Calculated properties

Q: What does DFT (LDA) give for orthorhombic MnMoO₄ (manganese molybdate) (space group Cmmm, No. 65) (+1% (010) biaxial strain, out-of-plane dimension fixed)?
A: The net magnetic moment is 0.38 μB per atom.

Q: What does PW91 give for tetragonal SiPdGe (space group P4/nmm, No. 129)?
A: The density of states within about 0.2 eV of the Fermi level is 0.444 states/eV per atom.

Task: estimate the DFT (r2SCAN) result for tetragonal Zn₂Cr₂SiO₇ (space group P4̄2₁m, No. 113).
Answer: net magnetic moment 0.00 μB per atom

Task: estimate the PET-MAD-S 1.6 (machine-learned potential) result for B2 LaMg.
Answer: bulk modulus 33 GPa

Q: What does DFT (LDA) give for orthorhombic Nb₂WMoS₈ (space group Pmm2, No. 25) (+2% isotropic strain within the (010) plane)?
A: The density of states within about 0.4 eV of the Fermi level is 0.389 states/eV per atom.

Task: estimate the DFT (PBEsol) result for Au3Zn (space group Pm-3m) (on the lattice of Au3Cd).
Answer: lowest optical phonon at the zone centre (negative if imaginary) 47.62 cm⁻¹

Task: estimate the r²SCAN+rVV10 result for monoclinic Sn₂Pb₃Si₃ (space group Pm, No. 6).
Answer: density of states within about 0.2 eV of the Fermi level 0.257 states/eV per atom

Q: What does MACE-MPA-0 (machine-learned potential) give for β-magnesium pyrophosphate (space group C2/m, No. 12) (+1.6% isotropic strain within the (001) plane)?
A: The energy relative to the unstrained cell is 3.111 meV/atom and the mean in-plane stress, positive in tension is 2.775 GPa.